Calculated properties

## CoOsZr$_{2}$ (space group R$\bar{3}$m), +1.5% biaxial strain in the (110) plane
HSE06 results
remark: not the ground state
average DOS within approximately ±0.4 eV of the Fermi level: 0.408 states/eV per atom
maximum local spin moment: 1.892 μ_B
E(ε) − E(0): 7.074 meV atom⁻¹
average in-plane stress (tensile positive): 4.221 GPa

## carbon dioxide (space group R$\bar{3}$c), at 1 GPa
r2SCAN+rVV10 results
remark: doubtful
hole effective mass m$_{h}$* harmonically averaged over directions: 4.010 mₑ

## C$_{4}$H$_{10}$NO$_{5}$Re (space group Pca2$_{1}$), at 1.5 GPa
rVV10 results
calculated lowest direct band-gap energy E$_{dir}$: 3.597 eV

## AlIn$_{2}$P$_{2}$As (space group P3m1), +0.8% biaxial strain in the (0001) plane
HSE06 results
electron effective mass m*: 0.10 mₑ

## Y4STe5 (space group C2/m)
HISS results
remark: doubtful
calculated lowest direct band-gap energy E$_{dir}$: 0.635 eV

## BeCo2Si (space group P4/mmm)
PET-OMat-S (machine-learned potential) results
bulk modulus B: 216 GPa

## PbAg$_{2}$Te$_{3}$ (space group Cmc2$_{1}$)
SevenNet-0 (machine-learned potential) results
remark: without LO-TO splitting
maximum zone-center phonon frequency (no LO-TO splitting): 126 cm⁻¹

## AlAg$_{2}$ZnBa$_{4}$ (space group C2)
MACE-MPA-0 (machine-learned potential) results
mean atomic volume: 36.8 Å³/atom

## AlNiTa$_{6}$ (space group Pm$\bar{3}$)
HSEsol results
mean atomic volume: 16.4 Å³/atom

## BaCaHf2O6 (space group P4/mmm)
HSE06 results
calculated VBM–CBM gap: 5.21 eV

## Sn$_{3}$Ir$_{2}$La$_{9}$ (space group P$\bar{3}$m1)
r2SCAN results
D$_{calc}$: 7.109 g/cc
average nearest-neighbor distance ⟨d$_{NN}$⟩: 2.951 Å
lattice parameter a: 7.597 Å
cell parameter along the c axis: 9.302 Å
mean Ir-site bond distance (CN = 6): 2.753 Å

## LaNi4Si (space group Cmmm)
v2-sregTM results
average DOS within approximately ±0.2 eV of the Fermi level: 0.617 states/eV per atom

## NiV$_{2}$TiSi$_{2}$ (space group R$\bar{3}$m), -3% biaxial strain in the (0001) plane
r2SCAN results
E(ε) − E(0): 14.35 meV atom⁻¹
average in-plane stress (tensile positive): -4.613 GPa

## Ni$_{2}$Ir$_{7}$ (space group P$\bar{3}$1m)
PBEsol results
lattice parameter a: 4.636 Å
cell parameter along the c axis: 6.470 Å
D$_{calc}$: 20.17 g/cc
average nearest-neighbor distance ⟨d$_{NN}$⟩: 2.626 Å

## SrCu2Se4 (space group I41/a)
vdW-DF-cx results
remark: doubtful: it includes the strain energy of another functional's geometry
E$_{form}$: -0.54 eV/atom

## Bi2TeO6 (space group Cmce), -3% biaxial strain in the (100) plane
r2SCAN results
mean atomic volume: 12.9 Å³/atom